First-principles data

As1 Hf1 (space group Cmcm, #63), (001) surface plane, 17.5 Å film | HISS | calculated bandgap energy 0.00 eV
Cu2 In1 Pt3 (space group Cmmm, #65), (010) surface plane, 12.1 Å film | r2SCAN | surface energy per unit area 1.49 J m-2
Ge2 Mg1 O5 (space group C2/c, #15), Sb_Ge center (4-fold site), 1 in 8 | HSE06 | calculated width of the largest electronic gap close to EF 2.142 eV | calculated energy gap between occupied and unoccupied states 0.911 eV | cell spin magnetic moment 1 μB | highest spin moment of any atom 0.195 μB
Ca1 Pd5 Sc4 (space group P4/mmm, #123), (110) surface plane, 9.4 Å film | r2SCAN | DOS within ~0.2 eV of EF 0.597 states/eV per atom
Sc4Pd2AgIn (space group R-3m), (10-10) surface, 4.1 Å film | r2SCAN+rVV10 (remark: doubtful: it includes the strain energy of another functional's geometry) | surface energy per unit area 1.51 J m-2
Ir1 Rh1 Ti4 (space group P4/mmm, #123), (101) surface plane, 8.7 Å film | LDA (remark: doubtful: it includes the strain energy of another functional's geometry) | surface energy per unit area 2.70 J m-2
Pt4SSe7 (space group P3m1), neutral Se vacancy (site 4 of 7), 36-atom cell, from the pure elements | vdW-DF-C09 (remark: doubtful: it includes the strain energy of another functional's geometry) | formation energy 2.04 eV
Ag6 Au5 Sn1 (space group Immm, #71), (001) surface plane, 12.3 Å film | PET-MAD-S 1.6 (machine-learned potential) | surface energy per unit area 1.06 J m-2
As1 P1 Rh1 (space group P2₁/c, #14) | HSE06 | lowest photon energy hν with α ≥ 10 μm⁻¹ 1.666 eV | reflectivity at 589 nm 43.14 % | refractive index n (λ = 589 nm) 4.596 | extinction coefficient at 589 nm 1.008 | refractive index n (λ = 193 nm) 1.809 | extinction coefficient at 193 nm 2.559
NiAs-type AlAs (space group P6₃/mmc, #194), Zr_Al center, 1 in 18 | OFR2 (remark: doubtful) | DOS within ~0.4 eV of EF 0.161 states/eV per atom
Hf2 N1 O1 Zr6 (space group Fm3̄m, #225) | MACE-MPA-0 (machine-learned potential) | formation enthalpy -0.91 eV per atom
Ca3GeN3 (space group R-3) | PET-OMAD-S (machine-learned potential) | elastic modulus C44 103.0 GPa | Voigt-Reuss-Hill Poisson ratio ν_VRH 0.176 | longitudinal acoustic velocity (polycrystalline average) 7.388 km/s | vt (polycrystal) 4.633 km/s | Debye characteristic temperature from elastic data 605.8 K
Ca2 Ga6 Y1 (space group P6/mmm, #191), (101̄0) surface plane, 6.3 Å film | PBEsol | work function φ 3.91 eV
Hf1 S2 Se4 Sn2, neutral Va_S center in a sheet, 27-atom cell | HISS (remark: doubtful) | ionisation energy 6.45 eV
Ag5 Sc4 Zr1 (space group P4/mmm, #123), (110) surface plane, 7.1 Å film | r2SCAN | surface energy per unit area 1.27 J m-2
As1 Ga4 N1 P2 (space group Cm, #8), (010) surface plane, 3.7 Å film | HSE12 | calculated bandgap energy 3.36 eV
O6 Re1 W1 (space group Amm2, #38), two-dimensional (2D) nanosheet, 1 layer | r2SCAN+rVV10 (remark: doubtful: it includes the strain energy of another functional's geometry) | formation enthalpy -1.83 eV per atom
CsCl-type SmTl, neutral Va_Sm center, 32-atom cell | PBEsol | DOS within ~0.4 eV of EF 4.094 states/eV per atom | spin polarization ratio near the Fermi energy 85.14 % | cell spin magnetic moment 89.21 μB | highest spin moment of any atom 5.772 μB
Au1 Ga1 Zn4 (space group P4/mmm, #123), (110) surface plane, 9.7 Å film | PBEsol | work function φ 4.39 eV
K1 Li3 O12 Ta4 (space group Im3̄, #204), Ge_Ta center, 1 in 8 | r2SCAN | a 7.582 Å | ⟨dNN⟩ (dopant site, 6-fold coordination) 1.922 Å | relative change in mean atomic volume -1.349 %
Cu1 Te2 Zn1 (space group P3m1, #156), (112̄0) surface plane, 8.3 Å film | PBEsol+D3(BJ) | DOS within ~0.2 eV of EF 0.508 states/eV per atom
BiGaO3 (space group Pcca), (001) surface, 9.9 Å film | PBEsol | surface energy per unit area 1.26 J m-2
Se1 Si3 Te4 Y8 (space group R3̄m, #166) | r2SCAN | a 8.440 Å | cell length c 21.23 Å
F2 O3 Te2 (space group P1̄, #2), two-dimensional (2D) nanosheet, 2 layers | HSE06+D3 | conduction band minimum below the vacuum level 3.26 eV